DFT results

- SiSn (No. 186): r²SCAN (remark: doubtful: it includes the strain energy of another functional's geometry) energy relative to the R-3m structure -94.25 meV/atom
- MgO (magnesium monoxide) (No. 225): LDA (VWN) (remark: doubtful: it includes the strain energy of another functional's geometry) energy relative to the R-3m structure -62.22 meV/atom
- pyrite-type magnesium dioxide: LAK (remark: doubtful: it includes the strain energy of another functional's geometry) energy relative to the R-3m structure -85.96 meV/atom
- PtTe (No. 225): WC (remark: doubtful: it includes the strain energy of another functional's geometry) energy relative to the R-3m structure 153.8 meV/atom
- Bi$_2$Se$_3$ (bismuth triselenide) (No. 15): MACE-MPA-0+D3(BJ) (machine-learned potential) energy relative to the R-3m structure 82.14 meV/atom
- SiGe (P63/mmc): MS2 (remark: doubtful: it includes the strain energy of another functional's geometry) energy relative to the R-3m structure 439.9 meV/atom
- AlScN$_2$ (No. 141): PBEsol energy relative to the R-3m structure 44.33 meV/atom
- zinc-blende SnGe: GFN1-xTB (tight binding) energy relative to the R-3m structure -68.19 meV/atom
- 4H-carborundum: rev-vdW-DF2 energy relative to the R-3m structure -639.3 meV/atom
- GaInN$_2$ (No. 122): PBE energy relative to the R-3m structure -372.4 meV/atom
- TiS (titanium monosulphide) (No. 187): MACE-MPA-0 (machine-learned potential) energy relative to the R-3m structure -64.57 meV/atom
- 1T-iron dichloride, started as octahedral (1T): PET-OMat-S (machine-learned potential) (remark: doubtful: it includes the strain energy of another functional's geometry) energy relative to the R-3m structure 0.72 meV/atom
- Sb (elemental antimony) (No. 194): rev-vdW-DF2 (remark: doubtful) energy relative to the R-3m structure 199.8 meV/atom
- rhombohedral graphite (carbon), started as C2/m: non-SCC DFTB+LJ (tight binding) (remark: doubtful: it includes the strain energy of another functional's geometry) energy relative to the R-3m structure -0.01 meV/atom